Compound & Space group & Case & Theory & Result \\
\hline
Sr3GaSb3 & P21/c & (110) surface & r2SCAN+rVV10 & ionization energy 3.67 eV \\
TiRuO3 & R-3 & - & QSGW & calculated band gap 1.75 eV \\
intermetallic Sc2VRe3 & #166 & (10-17) surface & r²SCAN & work function 3.61 eV \\
intermetallic Y3Pt4Al7 & #12 & - & r²SCAN & density 8.06 g/cm³; energy above competing phases 23 meV/atom; cohesive energy 5.39 eV/atom; states at Fermi level 0.44 per eV per atom \\